First-principles data

| crystal | space group | observed | theory | remark | enthalpy of formation [eV/atom] |
|---|---|---|---|---|---|
| Ag3Cu3Sn2 | R3m | - | PW91 | - | 0.15 |
| tetragonal HfZrPbSrO₆ | I4̄ | - | GGA-PBE | doubtful: it includes the strain energy of another functional's geometry | -2.89 |
| rhombohedral GaCuTe₂ | R3m | GaCuTe2 (I-42d): formation enthalpy -168.2 kJ/mol | GGA-PBE | - | -0.17 |
| cubic AlTiBi₂O₆ | Fm3̄m | - | SevenNet-l3i5 (machine-learned potential) | - | -1.99 |
| rhombohedral BiSbTe₃ | R3m | - | PBE+D3(BJ) | - | -0.18 |
| monoclinic BiCuCl₄ | C2/m | - | DFT-LDA | doubtful: it includes the strain energy of another functional's geometry | -0.86 |
| orthorhombic Al₉WTaTi | Fmm2 | - | MACE-MPA-0 (machine-learned potential) | - | -0.31 |
| orthorhombic Au₂La | Imma | - | GGA-PBEsol | - | -0.79 |
| InGa2Sb3 | P3m1 | - | GGA-PBEsol | - | -0.08 |
| tetragonal Ni₃Co₃Ru₂ | P4mm | - | GGA-PBEsol | - | 0.14 |
| rhombohedral NiCoFe₂ | R3m | - | GGA-PBE | - | 0.06 |
| monoclinic Ti₂ZrHfN₄ | C2/m | - | DFT-LDA | doubtful: it includes the strain energy of another functional's geometry | -2.36 |
| rhombohedral GaInAl₂O₆ | R3 | - | GGA-PBE | - | -2.31 |
| orthorhombic AlCu₂Ni | Cmmm | - | vdW-DF-cx | doubtful: it includes the strain energy of another functional's geometry | -0.14 |
| orthorhombic Ba₂OCl₂ | Cmmm | - | r²SCAN | doubtful: it includes the strain energy of another functional's geometry | -2.75 |
| trigonal Ru₂HfN₃ | P3̄m1 | - | PET-MAD-S 1.6 (machine-learned potential) | - | -0.36 |